MS-B86bl predicts that a neutral O vacancy in Cu6SnO8 (Fm-3m) (30-atom cell, from the pure elements) (remark: doubtful: it includes the strain energy of another functional's geometry) has a defect formation enthalpy ΔHf of 1.71 eV. HSE06 predicts that neutral antisite C on the N sublattice (CN) in orthorhombic Ta₂CN (Cmc2₁) (32-atom cell, from the pure elements) (remark: doubtful: it includes the strain energy of another functional's geometry) has a defect formation enthalpy ΔHf of 2.11 eV. AM05 gives neutral antisite Sb on the Sn sublattice (SbSn) in orthorhombic MnSn₂SbO₈ (Cmmm) (24-atom cell, from the pure elements) (remark: doubtful: it includes the strain energy of another functional's geometry) a defect formation enthalpy ΔHf of 1.04 eV. GGA-PBEsol predicts that a neutral Sr vacancy in SrAl (Cmcm) (32-atom cell, Al-rich) has a defect formation enthalpy ΔHf of 0.92 eV. HSE06 predicts that a neutral P vacancy (site 4 of 6) in Ga2AlP3 (Cm) (36-atom cell, from the pure elements) (remark: doubtful: it includes the strain energy of another functional's geometry) has a defect formation enthalpy ΔHf of 4.33 eV. MACE-MPA-0+D3(BJ) (machine-learned potential) predicts that a neutral Se vacancy (VSe) (site 2 of 5) in rhombohedral ordered Cd₀.₄Zn₀.₆Se (R3m) (40-atom cell, from the pure elements) has a defect formation enthalpy ΔHf of 3.64 eV. HSE06 gives a neutral Ge vacancy (next to 1 Ge, 2 Rh and 2 Ru) in La2Ru3RhGe4 (P-4m2) (30-atom cell, from the pure elements) (remark: doubtful: it includes the strain energy of another functional's geometry) a defect formation enthalpy ΔHf of 4.16 eV. r²SCAN predicts that a neutral Ga interstitial (Gaᵢ) in tetragonal Mg-Pd-Ga compound Mg₂PdGa₈ (P4/mmm) (33-atom cell, from the pure elements) has a defect formation enthalpy ΔHf of 1.17 eV.